DFT results

formula, symmetry, system, theory, remark, result
monoclinic hafnium(IV) oxide, -, "point defect O_i, M_tot = 0 μ_B at q = +2, M_tot = 1 μ_B at q = +1", DD-r2SCAN, a lower electronic state was found; such values missed their lab check, "structural relaxation energy of the q = +2 state from the atomic positions of the q = +1 state 1.74 eV; SHR in charge state +2, from the geometry of charge state +1 32; effective vibrational energy ħΩ of the charge +2 state along the +2/+1 configuration coordinate 51 meV; structural relaxation energy of the q = +1 state from the atomic positions of the q = +2 state 4.11 eV; SHR in charge state +1, from the geometry of charge state +2 140; effective vibrational energy ħΩ of the charge +1 state along the +2/+1 configuration coordinate 27 meV"
beta-trisilicon tetranitride, No. 176, "V_N–V_Si, N site surrounded by 3 Si atoms averaging 1.74 Å away, m_tot(q = -1) = 0 μB, m_tot(q = -2) = 1 μB, q = -2 not in its ground-state configuration", DD-r2SCAN, a lower electronic state was found; one charge is never the lowest (negative U); such values missed their lab check, structural relaxation energy of the q = -1 state from the atomic positions of the q = -2 state 2.55 eV; structural relaxation energy of the q = -2 state from the atomic positions of the q = -1 state 3.36 eV